1. thorium tritelluride (ThTe₃) in P2₁/m: r2SCAN+rVV10 shifted to the HSE06 gap theoretical E_onset − E_g 0.20 eV, threshold energy for direct absorption of 10 per micrometer 2.05 eV, ideal solar conversion efficiency of a 0.5 micron thick PV cell without phonon-assisted absorption 26.0 %
2. SrPuCl4 in C2/c: r2SCAN+U formation energy from the elements -2.6 eV atom⁻¹
3. YPd₄Pt in C2/m: r²SCAN shortest Pd–Pd distance 2.79 Å, Pd–Pt nearest-neighbor distance 2.82 Å, Y–Pd nearest-neighbor distance 2.84 Å
4. Pt₆CdSn in P4/mmm: r²SCAN absorption cross section per unit volume of a small sphere in water from 400 to 700 nm 12 μm²/μm³, absorption cross section per unit volume of a small sphere in water from 700 to 1350 nm 3.5 μm²/μm³
5. ScHf₃Fe₈ in R3m: r²SCAN μ_Sc -0.62 μB
6. K₃HgF₇ in Cm: r²SCAN magnetic moment per atom 0.2 μ_B/atom
7. Tl₂HgGeTe₄ in I4̄2m: r2SCAN+rVV10 energy separation between the two highest valence bands 0.52 eV
8. FrBiMnCl₆ in P312: r2SCAN+U+rVV10 Mn–Cl nearest-neighbor distance 2.55 Å, Bi–Cl nearest-neighbor distance 2.72 Å, Fr–Cl nearest-neighbor distance 3.51 Å
9. NiPtSi₂ in P2₁/m: r²SCAN ε″ (interband, 0.5 eV) 26, ε″ (interband, 0.75 eV) 26, ε″ (interband, 1 eV) 16, ε″ (interband, 1.25 eV) 13, ε″ (interband, 1.5 eV) 14, ε″ (interband, 2 eV) 15
10. La₃Ti₂N₆ in I4/mmm: r²SCAN Ti–N nearest-neighbor distance 1.89 Å, La–N nearest-neighbor distance 2.49 Å
11. Tl₂FeTiO₆ in R3: r2SCAN+U V_zz at the Fe nucleus 0.77 ×10²¹ V/m², η of the EFG at Fe 0.00, V_zz at the Ti nucleus 1.36 ×10²¹ V/m², η of the EFG at Ti 0.00, absolute value of the nuclear quadrupole coupling constant of titanium 8.10 MHz, max. NQR freq. (Ti) 1.74 MHz
12. YCu₆O₈Cl in Fm3̄m: r²SCAN V_zz at the Y nucleus 0.98 ×10²¹ V/m², η of the EFG at Y 0.83, V_zz at the Cu nucleus -6.76 ×10²¹ V/m², η of the EFG at Cu 0.15, absolute value of the nuclear quadrupole coupling constant of copper 35.9 MHz, max. NQR freq. (Cu) 18.0 MHz